We ran ωB97M-V//r²SCAN+rVV10 on the reaction O-H* + SiCl4 → O-SiCl3* + HCl (first ligand exchange) on anatase TiO$_{2}$(001) with a terminal hydroxyl coverage of 4.7 OH/nm² (surface supercell of 1.28 nm²) (remark: r2SCAN+rVV10 missed its lab check on barriers; a lower path may exist; the saddle covers only part of the step) and found that its transition state energy with respect to the isolated reactants is 0.17 eV and its reverse activation energy from the adsorbed products is 1.02 eV.